Calculated properties

r2SCAN molecular dynamics run on H-passivated Si0.5Ge0.5(100)-2×1 (one H on every dimer atom) after an uptake of 3.3 HCl/nm², recoil ejection of SiCl3 from the surface, individual trajectory after a 4.139 eV surface-normal kick toward the vacuum on SiCl3 as a whole, linked to the slab by 1 Si–Ge bond, its Si located 1.19 Å below the uppermost atom, 1.22 nm² cell at 0 K finished: peak restoring force on the SiCl3 group = 1.93 eV/Å, Δz of SiCl3 at F_max = 0.860 Å, polar emission angle of SiCl3 on clearing the surface = 8 deg, parallel kinetic energy E∥ of SiCl3 on clearing the surface = 0.01 eV, rotation-vibration kinetic energy of the SiCl3 fragment as it breaks free of the surface = 0.11 eV, kinetic energy in the slab upon escape of the SiCl3 species = 0.43 eV